DFT results

- ScPd<sub>2</sub>Ga (10-10) in P6<sub>3</sub>/mmc, 11.1-Å-thick slab: r²SCAN+D3(BJ) electronic density of states near the Fermi level (within about 0.2 eV) 0.628 states/eV per atom
- Ca4Mg in I4/m: HSE06 electronic density of states near the Fermi level (within about 0.2 eV) 0.884 states/eV per atom
- Sc4PdIn3 in P4/mmm, (110) surface, 9.3 Å film: r2SCAN electronic density of states near the Fermi level (within about 0.2 eV) 0.726 states/eV per atom
- Al<sub>5</sub>Si in P-62m: HSE12s electronic density of states near the Fermi level (within about 0.2 eV) 0.399 states/eV per atom
- V<sub>2</sub>Al<sub>3</sub>, film with its surfaces parallel to the (100) planes, parent-cubic {310} orientation, thickness of about 9 Å, with replacement of the outermost aluminum by indium: MS0 electronic density of states near the Fermi level (within about 0.2 eV) 0.789 states/eV per atom
- LaPtPdIn (11-20) in P-6m2, 4.6-Å-thick slab: PBEsol electronic density of states near the Fermi level (within about 0.2 eV) 0.483 states/eV per atom
- VPd<sub>2</sub>, film with its surfaces parallel to the (100) planes, ca. 12 Å thick: PBEsol electronic density of states near the Fermi level (within about 0.2 eV) 0.954 states/eV per atom
- SrCa2Au in Pnma, (010) surface, 5.0 Å film: r2SCAN electronic density of states near the Fermi level (within about 0.2 eV) 0.883 states/eV per atom
- Hf<sub>2</sub>CBi in P6<sub>3</sub>/mmc: r2SCAN electronic density of states near the Fermi level (within about 0.2 eV) 0.415 states/eV per atom
- Pt<sub>2</sub>Au<sub>3</sub> (10-11) in R-3m, 9.8-Å-thick slab: HSE06 electronic density of states near the Fermi level (within about 0.2 eV) 0.428 states/eV per atom
- Sc<sub>2</sub>W<sub>2</sub>C<sub>3</sub> (001) in C2/m, 15.5-Å-thick slab: r2SCAN electronic density of states near the Fermi level (within about 0.2 eV) 0.471 states/eV per atom
- PdAu<sub>2</sub>In<sub>6</sub> (001) in Immm, 6.9-Å-thick slab: SG4 electronic density of states near the Fermi level (within about 0.2 eV) 0.474 states/eV per atom
- Y<sub>3</sub>ScAl<sub>4</sub> (110) in P4/mmm, 9.9-Å-thick slab: AM05 electronic density of states near the Fermi level (within about 0.2 eV) 0.613 states/eV per atom
- Rh<sub>2</sub>In<sub>3</sub> (0001) in P-3m1, 21.9-Å-thick slab: r2SCAN electronic density of states near the Fermi level (within about 0.2 eV) 0.514 states/eV per atom
- Mo<sub>2</sub>Ni (101) in I4/mcm, 5.5-Å-thick slab: LDA electronic density of states near the Fermi level (within about 0.2 eV) 1.110 states/eV per atom
- TiMoAl<sub>2</sub> in Imm2: optB88-vdW (remark: doubtful: the average over energy may be far from the value at the Fermi level itself, and can even change the other way) electronic density of states near the Fermi level (within about 0.2 eV) 0.730 states/eV per atom
- ZrAg<sub>4</sub>, film with its surfaces parallel to the (001) planes, parent-cubic {110} orientation, thickness of about 14 Å, with replacement of the outermost silver by copper: PBEsol electronic density of states near the Fermi level (within about 0.2 eV) 0.486 states/eV per atom
- TiTaMo<sub>3</sub> (010) in Fmm2, 4.5-Å-thick slab: HSE06 electronic density of states near the Fermi level (within about 0.2 eV) 0.627 states/eV per atom
- Hf2InB2 in Cmmm, (110) surface, 9.1 Å film: r²SCAN+SOC electronic density of states near the Fermi level (within about 0.2 eV) 0.344 states/eV per atom
- Hf6PdGa2 in P-62m, (10-10) surface, 6.7 Å film: HSE06 electronic density of states near the Fermi level (within about 0.2 eV) 0.616 states/eV per atom
- TiMoC in R3m, (11-20) surface, 6.0 Å film: LDA electronic density of states near the Fermi level (within about 0.2 eV) 0.931 states/eV per atom
- V<sub>11</sub>Cr (010) in Cmmm, 12.5-Å-thick slab: LDA electronic density of states near the Fermi level (within about 0.2 eV) 1.613 states/eV per atom
- AgBrCl in Cm, atomically thin sheet, thickness of 2 layers: r²SCAN+D3(BJ) electronic density of states near the Fermi level (within about 0.2 eV) 0.700 states/eV per atom
- dizirconium silicide (Zr<sub>2</sub>Si) in I4/mmm, (100) surface plane, 9.7-Å-thick slab: PBEsol electronic density of states near the Fermi level (within about 0.2 eV) 0.995 states/eV per atom
- Y<sub>2</sub>HfP<sub>3</sub> in I4/mmm: r²SCAN+SOC electronic density of states near the Fermi level (within about 0.2 eV) 0.233 states/eV per atom
- CrB-type manganese monoboride (001), 4.4-Å-thick slab: PBEsol electronic density of states near the Fermi level (within about 0.2 eV) 0.459 states/eV per atom, near-E<sub>F</sub> spin polarization -2.34 %, highest spin magnetic moment among all atomic sites 2.482 μ_B
- Y<sub>3</sub>CuZn<sub>2</sub> (101) in P4/mmm, 13.2-Å-thick slab: BEEF-vdW electronic density of states near the Fermi level (within about 0.2 eV) 0.987 states/eV per atom
- MgTm in Pm-3m, (110) surface, 5.4 Å film: r2SCAN electronic density of states near the Fermi level (within about 0.2 eV) 1.898 states/eV per atom, near-E<sub>F</sub> spin polarization -62.28 %, highest spin magnetic moment among all atomic sites 1.451 μ_B
- MoPd<sub>2</sub>Ge<sub>3</sub> (010) in Pmc2<sub>1</sub>, 9.3-Å-thick slab: r2SCAN electronic density of states near the Fermi level (within about 0.2 eV) 0.589 states/eV per atom
- Ga8Al3 in C2/m, (100) surface, 4.3 Å film: LDA (remark: doubtful) electronic density of states near the Fermi level (within about 0.2 eV) 0.482 states/eV per atom
- Mg<sub>4</sub>La<sub>2</sub>PtPd in Amm2: PBEsol electronic density of states near the Fermi level (within about 0.2 eV) 0.564 states/eV per atom, G<sub>VRH</sub> 28.86 GPa, aggregate Young's modulus Y (VRH) 74.96 GPa, Poisson's ratio (Voigt–Reuss–Hill average) 0.299, longitudinal wave speed c<sub>L</sub> in a polycrystal 4.052 km/s, transverse acoustic velocity v<sub>T</sub> in polycrystalline form 2.171 km/s
- Ta6Nb in R-3: r²SCAN+SOC electronic density of states near the Fermi level (within about 0.2 eV) 1.325 states/eV per atom